First-principles data

| Formula | Symmetry | System | experimental value | Functional | Remark | Result |
|---|---|---|---|---|---|---|
| monoclinic TaMoS3Te | P2/m, monoclinic | substitutional tungsten impurity at the molybdenum site (W(Mo)), 1/4 substitution | - | rMS-RPBEl | doubtful: it includes the strain energy of another functional's geometry | substitutional energy 0.34 eV |
| hexagonal YNi2Zn3 | P6/mmm, hexagonal | substitutional lutetium impurity at the yttrium site (Lu(Y)), 1/6 substitution | - | r2SCAN | - | near-Fermi-level density of states (DOS, window half-width ≈ 0.4 eV) 0.564 states/eV per atom |
| TiMo3S6Se2 | Pmm2 | neutral S-on-Se antisite, 24-atom cell | - | GFN1-xTB (tight binding) | doubtful: it relaxed to a cell whose proportions differ from the given one's by over 8% | near-Fermi-level density of states (DOS, window half-width ≈ 0.4 eV) 0.484 states/eV per atom |
| tetragonal Ta2CuAl5 | P4/mmm, tetragonal | neutral vacancy on the aluminum sublattice (V(Al)) (next to 8 Al and 4 Ta), 32-atom supercell | - | HSE06 | - | near-Fermi-level density of states (DOS, window half-width ≈ 0.4 eV) 0.504 states/eV per atom |
| trigonal In4N2PAs | P3m1, trigonal | substitutional silicon impurity at the phosphorus site (Si(P)), 1/4 substitution | - | PBEsol | - | substitutional energy 1.43 eV |
| monoclinic NiV2Se4 | C2/m, monoclinic | (010) surface plane, thickness t = 5.0 Å | - | LDA | - | calculated energy band gap 0.00 eV |
| tetragonal LaRhPF | P4/nmm, tetragonal | (100) surface plane, thickness t = 3.9 Å | - | r2SCAN | - | γ_surf 1.02 J m-2 |
| hexagonal Nb3S4 | P63/m, hexagonal | substitutional nitrogen impurity at the sulfur site (N(S)) (6-fold site), 1/16 substitution | - | r2SCAN | - | near-Fermi-level density of states (DOS, window half-width ≈ 0.4 eV) 0.403 states/eV per atom |
| tetragonal MgAu2Bi | P4/mmm, tetragonal | (110) surface plane, thickness t = 9.7 Å | - | HSE12s | - | near-Fermi-level density of states (DOS, window half-width ≈ 0.2 eV) 0.276 states/eV per atom |
| trigonal NiCu2Zn3 | P-3m1, trigonal | substitutional platinum impurity at the copper site (Pt(Cu)) (site 3 of 3), 1/12 substitution | - | r2SCAN | - | a-axis length 4.116 angstrom; unit cell dimension c 10.03 angstrom; ⟨d⟩ from the doped site to its 8 NNs 2.580 angstrom; volumetric strain based on volume per atom 0.984 % |
| monoclinic MnFePd4Al8 | P2/m, monoclinic | - | - | PET-OMat-S (machine-learned potential) | - | formation energy -0.62 eV/atom |
| monoclinic Ba2CaPbSe4 | P2/m, monoclinic | - | - | MACE-MPA-0 (machine-learned potential) | - | volume 32.7 Å³ per atom |
| monoclinic Ba6O5F | C2/m, monoclinic | (010) surface plane, thickness t = 11.6 Å | - | PBEsol | - | near-Fermi-level density of states (DOS, window half-width ≈ 0.2 eV) 0.300 states/eV per atom |
| hexagonal MnCoGe | P63/mmc, hexagonal | (10-10) surface plane, thickness t = 10.4 Å | - | LDA | - | total magnetic moment per atom 1.00 μB per atom |
| tetragonal Ca5Zn4Ga | P4/mmm, tetragonal | (101) surface plane, thickness t = 7.1 Å | - | r2SCAN | - | mean distance to the closest neighbouring atom 2.984 angstrom; slab thickness d between the centres of the outermost atoms 7.010 angstrom; minimum interatomic distance 2.680 angstrom |
| tetragonal Ba4SbTe2Br | I4/mmm, tetragonal | - | - | MACE-MPA-0 (machine-learned potential) | - | volume 43.8 Å³ per atom |
| CuAlSTe | Cc | - | - | PBEsol | - | electron effective mass 0.15 m₀ |
| 2H-YCuO2 | P63/mmc | Ge substituting for Cu, 1 in 8 | undoped YCuO2 (phase not stated): optical gap = 3.5 eV | HSE06 | doubtful | calculated widest gap in the density of states around EF 0.935 eV |
| atokite (Pd3Sn) | - | (311) surface plane, thickness t = 6.0 Å | - | HSE06 | doubtful: it includes the strain energy of another functional's geometry | γ_surf 1.42 J m-2 |
| LiLa2FeO6 | R-3 | S substituting for O, 8.33% S | - | r2SCAN+rVV10 | not the ground state | calculated widest gap in the density of states around EF 0.607 eV; calculated energy of the lowest unoccupied state relative to the highest occupied state 0.607 eV |
| monoclinic W2SeTe3 | Cm, monoclinic | 2D sheet, 4L | - | HSEsol | doubtful | ionization potential (IP) 4.25 eV |
| MoCrC2 | P-3m1 | Ni substituting for Cr (site 1 of 2), 1 in 8 | - | HSE06 | - | substitutional energy 1.19 eV |
| Zr3CoNi2Al3 | - | (10-10) film, about 12 Å thick (on the ordered crystal's own axes) | - | optB88-vdW | - | WF 3.38 eV |
| ZrSi2-type hafnium digermanide | - | neutral germanium-on-hafnium antisite (Ge(Hf)), 30-atom supercell | - | rev-vdW-DF2 | - | near-Fermi-level density of states (DOS, window half-width ≈ 0.4 eV) 0.273 states/eV per atom |
| BaMgAg | Pnma | Pb substituting for Mg, 1 in 8 | - | HSE06 | - | near-Fermi-level density of states (DOS, window half-width ≈ 0.4 eV) 0.541 states/eV per atom |
| beta-ditantalum nitride | - | - | - | BEEF-vdW | - | near-Fermi-level density of states (DOS, window half-width ≈ 0.4 eV) 0.378 states/eV per atom |
| Bi2O3 | Pbcn | - | Bi2O3 (phase not stated): band gap = 2.8 eV (n-type electrode) | HSE06 | - | calculated widest gap in the density of states around EF 2.975 eV; calculated energy of the lowest unoccupied state relative to the highest occupied state 2.975 eV |
| trigonal Ba2SeH2 | P-3m1, trigonal | (10-11) surface plane, thickness t = 13.9 Å | - | PBEsol | - | calculated minimum direct band gap 2.062 eV |
| tetragonal Sr2Ag4Zn3In | P-4m2, tetragonal | neutral vacancy on the zinc sublattice (V(Zn)) (4-fold site), 30-atom supercell | - | r2SCAN+SOC | - | near-Fermi-level density of states (DOS, window half-width ≈ 0.4 eV) 0.449 states/eV per atom |
| CaPb2O2Cl2 | - | substitutional indium impurity at the lead site (In(Pb)) in a sheet, 1/10 substitution | - | PBEsol | - | cell spin magnetic moment 1 Bohr magnetons; max. atomic spin moment ms 0.156 Bohr magnetons |
| Ga4Al3N3P4 | Cm | S substituting for N (next to 4 Al), 1 in 9 | - | r2SCAN | - | a-axis length 6.221 angstrom; lattice parameter b 3.591 angstrom; unit cell dimension c 20.64 angstrom; ⟨d⟩ from the doped site to its 4 NNs 2.453 angstrom; volumetric strain based on volume per atom 2.937 % |
| rhombohedral CsLaIn2Br6 | R3, rhombohedral | neutral vacancy on the cesium sublattice (V(Cs)), vs. pure elements, 40 atoms/cell | - | vdW-DF2 | doubtful: it includes the strain energy of another functional's geometry | E_f 4.31 eV |